Computed values

At the HISS level, antimony at the aluminum position in alpha-Al2O3 (total spin moment of 1 μB in the -3 charge state and 0 μB in the -4 charge state, with a metastable structure in the -3 charge state) (remark: one charge is never the lowest (negative U); an unsure charge correction; such values missed their lab check) shows a Franck–Condon energy EFC in final charge state -3, from the ground-state geometry of initial charge state -4 of 1.50 eV, a Huang–Rhys factor on the q = -3 potential energy surface, starting from the q = -4 structure of 43, an effective phonon energy ħΩ in charge state -3, along the -3/-4 configuration coordinate of 28 meV, a Franck–Condon energy EFC in final charge state -4, from the ground-state geometry of initial charge state -3 of 1.57 eV, a Huang–Rhys factor on the q = -4 potential energy surface, starting from the q = -3 structure of 44 and an effective phonon energy ħΩ in charge state -4, along the -3/-4 configuration coordinate of 29 meV. According to HSE06, vacant N site near the junction of Si3N4 with the (001) surface of Si (within a-Si3N4, 3.3 Å beyond interface 2, first shell of 3 Si) (remark: one site in one model) has a total spin magnetisation in charge state 0 of 1 μ_B, a d(Si–Si), shortest across the vacancy in the 0 charge state of 2.40 Å and a Hirshfeld spin population of the most spin-polarized atom, Si, charge state 0 of 0.38 μ_B. At the r²SCAN + Landauer transport level, Mo solute at the (10-11)[1-210] STGB in hcp Ru (substitutional at Ru site, 7.6 solute atoms/nm²) (remark: this method missed its lab check on pure metals' clean boundaries; may not be converged) shows an excess specific resistance relative to the clean boundary of 0.159 fΩ m², a specific resistance of 0.444 fΩ m², a mean electron reflection probability of 41.9 % and a conductance per area from the Landauer formula of 0.9442 ×10¹⁵ S/m². According to r²SCAN+rVV10, Mg-doped polar orthorhombic Hf0.5Zr0.5O2 (Pca2₁) with Mg on 3.12% of cation sites and charge-compensating vacancies on 1.56% of O sites ((001) thin film under -1% biaxial strain, one quasirandom Zr16Hf15MgO63 supercell) has a mean Bader charge on Mg atoms of 1.77 e, a mean Bader charge on Hf atoms of 2.73 e, a mean Bader charge on Zr atoms of 2.69 e and a mean Bader charge on O atoms of -1.36 e. According to r²SCAN, beryllium at the hafnium position in monoclinic HfO2 [No. 14] (total spin moment of 0 μB in the 0 charge state and 1 μB in the -1 charge state, with a metastable structure in the -1 charge state) (remark: it has rearranged away from the named sites; the same atoms are lower as another defect; one charge is never the lowest (negative U); the carrier changes its orbital on the way; one vibration describes it poorly; the host also self-traps holes; from an extrapolated curve; such barriers missed their lab check, and real ones can be far lower) has a classical barrier to hole trapping by the defect in charge state -1, from configuration-coordinate curves of 0.60 eV and an activation barrier for capture of a hole at charge -1, Marcus model of 0.33 eV. At the r²SCAN level, carbon at the oxygen position next to magnesium at the hafnium position in HfZrO4 [No. 7] (polar orthorhombic phase, Hf and Zr in alternate (001) planes, charge +2, at a 3-fold site of O, C1 symmetry, atom: the defect's C, with 2 O, 1 Mg and 1 Hf as neighbours) shows an Einstein frequency along the stiffest axis (all other atoms fixed) of 1084 cm-1, an Einstein wavenumber along the intermediate principal axis (all other atoms fixed) of 984 cm-1 and a single-atom vibrational frequency in the softest direction with all other atoms frozen of 523 cm-1. According to ωB97X-D3(BJ), gaseous NbO(OMe)⁻ (quartet, anion of: methoxooxoniobium) (remark: a ground state's spin is unsure) has a length of the shortest bond between central Nb and ligand O of 1.740 Å, a maximum Nb–O distance (central atom to ligand) of 2.004 Å and an O–Nb–O valence angle of 133 degrees. At the r²SCAN level, an O atom (bonded to 2 In and 2 Zn; 3.05 Å from the defect) at an O vacancy holding one H (charge +1; as H on metal; the missing O was bonded to 2 In and 1 Ga; nearest metals Ga at 1.8 Å, In at 2.0 Å, In at 2.4 Å, Zn at 3.2 Å and Zn at 3.3 Å) in InGaZnO4 quenched into the amorphous state at 3 K ps⁻¹ (remark: such values missed their lab check; a learned potential made the glass) shows a ¹⁷O C_Q of 2.70 MHz and an EFG tensor asymmetry of 0.30. At the binary-encounter-Bethe (BEB) theory on Hartree-Fock orbitals with an ωB97M-V threshold level, gaseous ZnMe2(NCMe) (name: (acetonitrile)dimethylzinc) (remark: not checked against measurements) shows a total electron ionization cross section at 70 eV of 15.2 Å², a total electron ionization cross section at 100 eV of 14.9 Å², a total electron ionization cross section at 200 eV of 12.2 Å², a total electron ionization cross section at 500 eV of 7.49 Å² and a total electron ionization cross section at 1000 eV of 4.67 Å². According to r²SCAN+rVV10, Sc-doped polar orthorhombic Hf0.5Zr0.5O2 (Pca2₁) with Sc on 6.25% of cation sites and charge-compensating vacancies on 1.56% of O sites ((001)-oriented film at +2% epitaxial strain, biaxial, one Hf15Zr15Sc2O63 special quasirandom structure, uniform switching through the t-phase) (remark: not checked against measurements; the tetragonal structure is distorted) has a polarisation switching barrier of 38.5 meV per formula unit, a ΔE between final and initial polarization states, E_final − E_initial, with dopants kept on their original sites of 6.6 meV per formula unit and a Psp (half the switching charge along c) of 43.2 μC/cm². According to r²SCAN-D4//ωB97X-D3(BJ), the gas-phase dissociative ionization e⁻ + Al(iPr)Cl → AlCl⁺ + iPr + 2 e⁻ (remark: not checked against measurements) has a thermodynamic threshold energy at 0 K of 10.11 eV. According to optB88-vdW//rev-vdW-DF2, AlCpI adsorbed on Al/Ni-terminated NiAl(110) (remark: the same calculation in rev-vdW-DF2 missed its lab check; some starts fell apart, so it may be short-lived) has an E_f (vs. Al(s), CH4(g), HI(g), H2(g)) of 3.10 eV.